DFT results

## hexagonal UZnGa (P6₃/mmc)
SevenNet-0 (machine-learned potential) results
stiffness matrix element C44: 42.40 GPa
Poisson's ratio (Voigt–Reuss–Hill average): 0.339
polycrystalline longitudinal elastic wave velocity v_l: 3.429 km/s
S-wave velocity of the polycrystalline material: 1.691 km/s
elastic-constant Debye temperature T_D: 214.3 K

## tetragonal Ca₂AgCuS₂F₂ (P4̄m2)
DFT (r2SCAN) results
average volume per atom: 16.1 Å^3/atom